orthorhombic Pd₃PtSi₄ (Cmc2₁) by GGA-PBE -> calculated bandgap 0.00 eV
argutite (GeO₂), (100)-oriented surface, 8.8 Å thick film by PET-OMat-S (machine-learned potential) -> surface energy 0.84 J/m2
trigonal As₃GaIn₂ (P3m1) by HSE -> calculated bandgap 0.18 eV
rhombohedral CdMgO₆Sn₂ (R3) by GGA-PBEsol -> orientationally averaged effective hole mass (harmonic average) 1.936 m_e, formation energy referenced to the R32 phases of MgSnO₃ and CdSnO₃ -2.713 meV/atom
SnGe (P3m1), Bi substituting for Sn (next to 4 Sn), 1 in 12 by r²SCAN -> DOS near E_F (about ±0.4 eV) 0.152 states/eV per atom
Pt2Bi3Sb (R-3), (0001) surface, 11.9 Å film by GGA-PBE (remark: doubtful: it includes the strain energy of another functional's geometry) -> surface energy 0.89 J/m2
rhombohedral IrRu (R-3m), (11-20)-oriented surface, 9.5 Å thick film by revPBE (remark: doubtful: it includes the strain energy of another functional's geometry) -> surface energy 2.76 J/m2
trigonal Al₃BGa₂In₃N₁₂Sc₃ (P3) by GGA-PBEsol -> formation energy -0.85 eV/atom
orthorhombic HfSi₂Ti (Pmn2₁), (100)-oriented surface, 5.5 Å thick film by GGA-PBEsol -> vacuum work function 4.01 eV
cubic LaO (Fm-3m) by PBE+D4 -> DOS near E_F (about ±0.2 eV) 0.493 states/eV per atom, avg. Fermi velocity v_F 7.086 10⁵ m/s
MnP-type GePt, (001)-oriented surface, 6.1 Å thick film by r²SCAN -> ⟨d_NN⟩ 2.508 Å, film thickness (nucleus to nucleus) 5.162 Å, minimum interatomic distance 2.481 Å
hexagonal SSeW (P-6m2), N_Se, sublattice concentration 1/8 by PBE+D3(BJ) (remark: doubtful) -> net spin magnetization integrated over the cell 0.118 Bohr magnetons, maximum local spin moment 0.018 Bohr magnetons